DFT results

G0W0@r2SCAN + r2SCAN relaxation energies predicts that oxygen-site boron (B(O)) in C-type dysprosium oxide (remark: the host's gap may be too narrow; not converged with the cell's size; not checked against measurements; 4f levels left out) has a transition level above valence band (0/-1) of 4.56 eV. ωB97M-V without VV10//ωB97X-D3(BJ) predicts that gaseous ZrCpF2 (name: (cyclopentadienyl)difluorozirconium) has a dipole moment of 2.66 D. r²SCAN predicts that H located at the Σ5 (001) twist grain boundary of fcc Rh (one solute atom per 0.72 nm²) (remark: this method missed its lab check) has a segregation energy from an interstitial site in bulk Rh (negative if bound) (most stable site) of -0.28 eV. ωB97M(2) with measured sublimation enthalpies and rev-vdW-DF2's formation energy of the solid gives the reaction Co(acac)3(g) + 1/2 H2(g) + 2 SiH4(g) → CoSi2(s) + 2 CH2CO(g) + 5 C2H4(g) + CO(g) + 3 H2O(g) (acac: acetylacetonate) (remark: the same calculation in ωB97M-V missed its lab check) a reaction enthalpy at 298 K of 4.07 eV. B3LYP-D4/C-PCM gives the fifth transition state in the aqueous cleavage of the Si-N bond of Si(NH2)2-NH in the ring Si(NH2)2NH(SiH2NH)2 (a cluster model of silicon nitride) by acid hydrolysis with H3O⁺ (3 further explicit waters, etchant at 1 mol/L, associative path; at this point: H transfer) a Si-N distance (bond to the leaving group) of 1.985 Å and a magnitude of the imaginary frequency of 171 cm-1. transition-state theory on PBE0-D3(BJ) gives the gas-phase reaction AlEtCl2 → AlHCl2 + C2H4 (remark: not checked against measurements) a log10 of the high-pressure rate constant in s⁻¹ (200 °C) of -4.3, a log10 of the high-pressure rate constant in s⁻¹ (300 °C) of -1.3 and a log10 of the high-pressure rate constant in s⁻¹ (400 °C) of 0.8. rev-vdW-DF2 gives Al3Sc(111) with a mixed Al/Sc surface termination, covered by an acac adlayer (2.03 nm² cell, acac: acetylacetonate) (remark: not checked against measurements) a mean formation energy per adsorbate (0.5 per nm², against CH4(g), H2O(g) and H2(g)) of 2.88 eV, a mean formation energy per adsorbate (1.0 per nm², against CH4(g), H2O(g) and H2(g)) of 2.93 eV, a mean formation energy per adsorbate (1.5 per nm², against CH4(g), H2O(g) and H2(g)) of 2.99 eV, a mean formation energy per adsorbate (2.0 per nm², against CH4(g), H2O(g) and H2(g)) of 3.00 eV, a mean formation energy per adsorbate (2.5 per nm², against CH4(g), H2O(g) and H2(g)) of 3.11 eV and a mean formation energy per adsorbate (3.0 per nm², against CH4(g), H2O(g) and H2(g)) of 3.21 eV. r2SCAN+rVV10 predicts that an N atom (bonded to 2 C and Si, and to Zn of the surface) of intact adsorbed SiMe3(NMe2) on bare amorphous InGaZnO4 (coverage 0.86 per nm²) (remark: one small patch, and a learned potential made the glass) has a shortest bond length N-C of 1.48 Å, a longest bond length N-C of 1.49 Å, a bond length N-Si of 1.83 Å, a bond length N-Zn (to the surface) of 2.07 Å and a height above the adsorbate-free surface's top heavy atom of 0.6 Å. optB86b-vdW predicts that an antiparallel bilayer of ZrS2 on H-MoTe2 in AbA CbA stacking (sites lettered from the bottom, anions in capitals, strained to a common lattice) (remark: not checked against measurements; rough, as the gap is nearly or fully closed) has an electrostatic potential step (vacuum above minus below) of -480.4 mV, an interlayer shear mode of rigid layers of 19.9 cm-1 and an interlayer breathing mode of rigid layers of 34.5 cm-1. r2SCAN ΔSCF predicts that an O atom (of a hydroxyl; neighbours In at 2.09 Å (which has 6 O), In at 2.15 Å (6 O); H at 1.002 Å; 1.0 Å from the defect) at interstitial H (charge +1; as a hydroxyl; nearest metals In at 2.5 Å, In at 2.5 Å, In at 3.0 Å, In at 3.0 Å and In at 3.0 Å) in amorphous In-Ga-Zn oxide (In:Ga:Zn = 5:1:3) (remark: a learned potential made the glass; without the cell's charged background, about 0.2 eV higher per unit of positive charge) has a core-level O 1s binding-energy shift (relative to its element's mean in the defect-free film) of 0.77 eV. r2SCAN+rVV10//rev-vdW-DF2 gives CH3O adlayer on the Co(0001) surface (0.85 nm² cell) (remark: not checked against measurements) a mean formation energy per adsorbate (1.2 per nm², against CH4(g), H2O(g) and H2(g)) of 0.17 eV, a mean formation energy per adsorbate (2.4 per nm², against CH4(g), H2O(g) and H2(g)) of 0.30 eV, a mean formation energy per adsorbate (3.5 per nm², against CH4(g), H2O(g) and H2(g)) of 0.31 eV, a mean formation energy per adsorbate (4.7 per nm², against CH4(g), H2O(g) and H2(g)) of 0.37 eV, a mean formation energy per adsorbate (5.9 per nm², against CH4(g), H2O(g) and H2(g)) of 0.43 eV and a mean formation energy per adsorbate (7.1 per nm², against CH4(g), H2O(g) and H2(g)) of 0.45 eV. r²SCAN gives the phosphorus interstitial (P(i)) in sinoite (disilicon dinitride oxide) (remark: the spin is unsure; a lower state may be missing) a unpaired electrons (charge +3) of 0.0, a unpaired electrons (charge +2) of 1, a unpaired electrons (charge +1) of 0.0, a unpaired electrons (charge 0) of 1, a unpaired electrons (charge -1) of 0.0 and a unpaired electrons (charge -3) of 0.0. r2SCAN with HSE06 band edges gives silicon-site tin (Sn(Si)) in hafnium silicate (HfSiO4) (#141) (with the pure elements as reservoirs) (remark: not converged with the cell's size; not checked against measurements) a formation energy with Fermi level in mid gap of 6.30 eV and a most stable charge with Fermi level in mid gap of 0.00 e. HSE06 predicts that an In atom (bonded to 4 O at 2.06 to 2.12 Å; 2.5 Å from the defect's centre; 0.4 Å into the amorphous Al2O3 from the interface) at an O vacancy (charge +2; 2.0 Å into the amorphous Al2O3 from the interface) in a stack of amorphous Al2O3 film on amorphous InGaZnO4 (remark: one small model of the interface; includes a wider rearrangement of the stack) has an intrinsic-atomic-orbital (IAO) charge of In (ground state) of 1.31 e. scalar-relativistic MP2 gives an isolated neutral He–Ni atom pair (lowest electronic state found, relative to the separate atoms) (remark: not checked against measurements; less sure, as one determinant describes the pair poorly) an interaction energy (1.2 Å apart) of 2.841 eV, an interaction energy (1.3 Å apart) of 1.804 eV, an interaction energy (1.8 Å apart) of 0.332 eV, an interaction energy (2 Å apart) of 0.223 eV and an interaction energy (2.2 Å apart) of 0.141 eV. DD-PBE0 on HSE06 geometries predicts that a defect pair of oxygen-site nitrogen and oxygen-site nitrogen (N(O)–N(O)) in alpha-quartz silica (#154) (charge +1, spin 1/2, about C1 symmetry, nucleus: Si with 3 O at 1.59 to 1.62 Å and 1 N at 1.85 Å, 2.79 Å from the atom with the most spin) (remark: the isotropic part lacks core polarization) has an isotropic ²⁹Si hyperfine coupling a of 19.7 MHz and an axial ²⁹Si hyperfine coupling b (A∥ = a + 2b) of 0.58 MHz. LDA on PBEsol geometries gives randomly located titanium vacancy defects (V_Ti) in Al2Ti (#65) (6.2 per 100 lattice sites, or 19% of the Ti sites) a density of states at the Fermi level of 0.52 states/(eV atom). LDA predicts that a 5-layer-thick WSe2 film stacked AbA-CaC-AcA-CbC-BcB (sites lettered from the bottom, anions in capitals) (remark: not checked against measurements; the LDA lacks long-range dispersion) has an interlayer binding energy (per interface) of 12.93 meV/Å². r2SCAN ΔSCF on r2SCAN+rVV10 geometries predicts that an F atom (bonded to Al; accepting 2 H bonds from O) of intact adsorbed AlMe2F on surface-hydroxylated (0001) α-Al2O3 (areal density of bridging OH = 15.3 nm⁻²) (coverage 0.73 per nm²) (remark: not checked against measurements) has a core-level F 1s binding-energy shift (relative to F bonded to Al in gaseous AlMe2F) of -1.97 eV, an initial-state part of the F 1s shift (relative to F bonded to Al in gaseous AlMe2F) of -0.78 eV and a final-state (screening) part of the F 1s shift (relative to F bonded to Al in gaseous AlMe2F) of -1.19 eV. r2SCAN+rVV10 predicts that Hf0.5Zr0.5O2 (Pca2₁) doped with Ge at 6.25% of the cation sublattice ((111) film at -1% biaxial strain, one quasi-random Hf15Zr15Ge2O64 cell, uniform polarization reversal with the polar and spacer layers swapping roles) has a mean travel of the anions relative to the cations of 0.498 Å and an effective charge of an anion over its travel of -1.93 e. r2SCAN+rVV10 predicts that trisilylamine adsorbed on Mo(110), with half a layer of O in threefold hollows (2×1) (coverage 0.89 per nm², intact) (remark: at best metastable, as a reacted form is lower in r2SCAN+rVV10) has a deformation energy of the surface of 0.14 eV, a deformation energy of the adsorbate of 0.22 eV, an interaction energy of the deformed adsorbate and surface of -1.40 eV and a nonlocal dispersion term of the adsorption energy of -0.59 eV. r2SCAN with a full core hole predicts that an O atom (neighbours Zn at 1.98 Å (which has 5 O), Ga at 2.01 Å (5 O), In at 2.18 Å (5 O), In at 2.25 Å (5 O); 2.79 Å from the defect) at an O vacancy (charge +2; the missing O was bonded to 3 In; nearest metals In at 2.3 Å, In at 2.5 Å, In at 2.7 Å, Ga at 3.3 Å and Ga at 3.9 Å) in In-Ga-Zn oxide (amorphous, 1:2:1 metal atomic ratio) (1 eV broadening, energy scale calibrated to ZnO's measured peak) (remark: such values missed their lab check; a learned potential made the glass) has an onset of the O K-edge absorption (where the cross-section reaches 0.25 Mb) of 531.64 eV, a centroid of the O K-edge absorption (over 528 to 548 eV) of 538.56 eV, a peak energy of the O K-edge absorption (1st of 5 peaks) of 533.1 eV, a peak energy of the O K-edge absorption (2nd of 5 peaks) of 535.6 eV, a peak energy of the O K-edge absorption (3rd of 5 peaks) of 538.2 eV and a peak energy of the O K-edge absorption (4th of 5 peaks) of 540.3 eV. LAK on r2SCAN geometries predicts that a Zn atom (bonded to 4 O; 3.90 Å from the defect) at interstitial H (charge -1; as a hydroxyl; nearest metals Zn at 2.2 Å, Zn at 2.7 Å, In at 2.7 Å, Zn at 2.7 Å and Zn at 2.8 Å) in In-Ga-Zn oxide (amorphous, 1:1:4 metal atomic ratio) (remark: such values missed their lab check; a learned potential made the glass; it may ionize in a larger cell; metals trap two of the electrons, and in HSE06 such forms are almost never as stable as charge +1) has a quadrupole coupling C_Q of ⁶⁷Zn of -13.6 MHz. HSE06 gives a defect pair of oxygen-site fluorine and oxygen-site fluorine (F(O)–F(O)) in m-hafnium oxide (charge -1, spin 1/2, on the O site with 3 Hf at a mean 2.08 Å and the O site with 3 Hf at a mean 2.08 Å, about C1 symmetry, nucleus: O with 3 Hf at 2.02 to 2.09 Å, 3.64 Å from the atom with the most spin) an isotropic ¹⁷O hyperfine coupling a of -13.1 MHz, an axial ¹⁷O hyperfine coupling b (A∥ = a + 2b) of -4.83 MHz, a quadrupole coupling eQVzz/h of ¹⁷O of 1.01 MHz, a field-gradient asymmetry η of 0.33, a net spin on the atom (in its Voronoi cell) of 0.062 electrons and a net s spin on the atom (in its PAW sphere) of 0.002 electrons. B2GP-PLYP-D3(BJ)//ωB97X-D3(BJ) gives the gas-phase electron-impact dissociative ionization e + GeClI2 → GeI2⁺ + Cl + 2e (remark: not checked against measurements) a thermochemical threshold energy at 0 K of 11.05 eV. r2SCAN + dilute-defect thermodynamics gives Al2Sc (#227) (0.2 at.% excess Al) (remark: this method missed its lab check on diffusion in compounds) an effective activation energy at 300 °C of diffusion by the Al vacancy, formation plus migration of 2.76 eV, an effective activation energy at 300 °C of diffusion by the Sc vacancy, formation plus migration of 1.88 eV, an effective activation energy at 300 °C of diffusion by the Al antisite-vacancy pair, formation plus migration of 2.28 eV, an effective activation energy at 300 °C of diffusion by the Sc antisite-vacancy pair, formation plus migration of 5.98 eV and an effective activation energy at 300 °C of diffusion by the divacancy, formation plus migration of 3.70 eV. optB88-vdW//r2SCAN+rVV10 gives the reaction [C2H5O]* + Ru(tmm)(CO)3 → [C2H5O]Ru(tmm)(CO)2* + CO (Ru(tmm)(CO)3 = tricarbonyl(trimethylenemethane)ruthenium) at a full inhibitor layer of ethanol (bound by EtOH + OH* → C2H5O* + H2O; 5.6 per nm²), less one molecule per cell, on OH-covered Cu2O(100) (5.6 bridging OH per nm²), a model for native Cu oxide (1.43 nm² cell) (remark: not checked against measurements; a surface atom is drawn up, over an unknown barrier) a reaction energy (from the separated reactants to the adsorbed products) of 1.65 eV and a reaction energy (from the separated reactants to the separated products) of 2.76 eV. r2SCAN + Landauer transport gives Al segregated at the fcc Ir Σ5 (310)[001] symmetric tilt GB (substituting for Ir, 1.07 solute atoms per nm²) (remark: this method missed its lab check on pure metals' clean boundaries; may not be converged) a specific resistance added to the clean boundary's of 0.045 fΩ m², a specific resistance of 0.835 fΩ m², a mean electron reflection probability of 63.0 % and a Landauer conductance per area of 0.7554 ×10¹⁵ S/m². r2SCAN+rVV10//rev-vdW-DF2 gives the reaction of adsorbed cyclo[C(O)CH2CHCHCHCHCHCH] with adsorbed O to adsorbed cyclo[C(O)CHCHCHCHCHCHCH] and OH on Cu(111) (remark: the same calculation in rev-vdW-DF2 missed its lab check) an activation barrier from the separately adsorbed reactants of 0.83 eV. ωB97M-V/C-PCM//B3LYP-D4 with no outer waters gives NO2⁻ binding to [Al(H2O)6]³⁺ in water (giving [Al(NO2)(H2O)5]²⁺ + H2O) (ligand, in any protonation state: nitrite) (remark: the same calculation in ωB97M-V/SMD missed its lab check) a log10 of the binding constant at 25 °C of 12.4. RPBE//rev-vdW-DF2 predicts that the reaction AlH(Cp)* → Al(Cp)* + H* on Al-terminated γ-TiAl(110) has an activation barrier from the adsorbed reactant of 0.51 eV. rev-vdW-DF2 predicts that Mo(CO)6 on O-terminated TiN(111), with a full O layer occupying the next N layer's sites (coverage 1.08 per nm², intact) (remark: not checked against measurements; an idealized termination) has an adsorption energy (negative if bound) of -0.35 eV.